Within DFT-PBEsol, HfTi5Ge4 (P4/m) is found to have a density of states within about 0.2 eV of the Fermi level of 0.809 states/eV per atom.

trigonal lithium silver lutetium sulfide Li3AgLu4S8 (P-3m1) was studied in optPBE-vdW, where its mean electron mass equals 0.54 m_e.

Within DFT-PBEsol, rhombohedral gallium carbide Ga13C2 (R-3m) is found to have an elastic constant C33 of 135.2 GPa, an elastic constant C44 of 29.95 GPa, a Poisson's ratio (Hill average) of 0.312, a longitudinal speed of sound in a polycrystal of 4.639 km/s, a transverse speed of sound in a polycrystal of 2.426 km/s and an elastic Debye temperature of 301.1 K.

Within r²SCAN+D3(BJ), monoclinic C12H16ZnN2S8 (C2/m) is found to have an energy of formation of -0.06 eV/atom.

YCoZn4 (F-43m) (at 7.5 GPa) was studied in optPBE-vdW, where its volume equals 14.8 Å³/atom.

Fe3As (Pm-3n) was studied in DFT-PBEsol, where its lattice constant a equals 4.535 Å, its density equals 8.636 g/cm³ and its mean distance to the nearest neighbour equals 2.334 Å.

As measured, unstrained NpH3 (P-3c1) has a density of 9.64 g/cm³ (298 K). trigonal neptunium hydride NpH3 (P-3m1) (biaxial ε_∥ = +2.4%, (0001) plane) was studied in DFT-PBEsol, where its lattice constant a equals 3.699 Å, its lattice constant c equals 6.451 Å, its density equals 10.43 g/cm³, its mean distance to the nearest neighbour equals 2.056 Å, its shortest distance from H to its first shell of neighbours equals 1.968 Å and its longest distance from H to its first shell of neighbours equals 2.479 Å.

Within HISS, tetragonal intermetallic Hg4Cu3 (I4/mmm) (remark: doubtful: it relaxed to a cell whose proportions differ from the given one's by over 8%) is found to have a calculated band gap of 0.00 eV.